Computed values

compound  space group  system  functional  remark  result
BaOPb₂Sb₂Sr  #44  -  r2SCAN meta-GGA  -  V/N 30.8 Å³/atom
ordered HfIn₀.₅Ga₀.₅  #123  -  r²SCAN-L  -  enthalpy of formation -0.29 eV atom⁻¹
BGaP₂  #156  +3% biaxial strain in the (0001) plane  r2SCAN meta-GGA  -  V/N 16.6 Å³/atom
LaLuO₆Y₂  #156  -0.5% biaxial strain in the (0001) plane  DSH+SOC  -  calculated lowest direct band-gap energy E_dir 6.978 eV
YOs2GeAs  I4mm  -  HSE06 hybrid DFT  -  near-Fermi-level density of states (DOS, window half-width ≈ 0.2 eV) 0.290 states/eV per atom; Voigt–Reuss–Hill shear modulus 93.07 GPa; E_Hill 236.9 GPa; c11 317.5 GPa; c12 115.2 GPa; c13 104.8 GPa
C₃NSc₅  #186  +1.5% shear strain between [0001] and [1-100]  DFT (PBEsol)  doubtful: differences from other cells or methods may come from unequal k-meshes, smearings or other settings  lowest optical phonon frequency at Γ (imaginary shown as negative) 35.74 cm⁻¹
Li2CdGeSe2Te2  C2  -  DD-RSH-CAM  -  calculated lowest direct band-gap energy E_dir 2.246 eV
SrCaPdGa  Amm2  -  rMS-RPBEl  doubtful: it includes the strain energy of another functional's geometry  enthalpy of formation -0.52 eV atom⁻¹
AgCa₂Zn₃  #166  -  MACE-MPA-0 (machine-learned potential)  -  Voigt–Reuss–Hill shear modulus 22.11 GPa; E_Hill 57.10 GPa; c11 74.00 GPa; c12 29.66 GPa; c13 31.12 GPa; c33 79.18 GPa
Si5C  P3m1  -  vdW-DF  -  V/N 17.8 Å³/atom
BaBiCa₂P  #99  -  vdW-DF3-opt2  -  V/N 37.4 Å³/atom
AgF₆Ti  #2  -  HISS  -  calculated band gap Eg 3.86 eV
δ-AuSn  -  +0.5% uniaxial strain along [11-20]  HSE06 hybrid DFT  doubtful: differences from other cells or methods may come from unequal k-meshes, smearings or other settings  strain energy Es 0.138 meV atom⁻¹; σ_uniaxial (tensile > 0) 0.394 GPa
Ge₄PbS₂SnTe₄  #8  -1.5% biaxial strain in the (001) plane  HSE06 hybrid DFT  -  lattice constant a 22.62 Å; unit-cell parameter b 4.103 Å; c lattice constant 7.303 Å; crystallographic density Dx 6.119 g/cm³; mean nearest-neighbour distance 2.765 Å; smallest first-neighbour distance of tin 2.664 Å
tin ditelluride  #166  -  r²SCAN+D3(BJ)  -  V/N 31.5 Å³/atom
Al₂Co₄NbNi₂Ti₃  #8  -  r2SCAN meta-GGA  -  enthalpy of formation -0.34 eV atom⁻¹